DFT results

We ran PBEsol on Sr3Bi2 in R-3 (remark: without LO-TO splitting) and found that its highest optical phonon frequency at Γ is 137 cm^-1.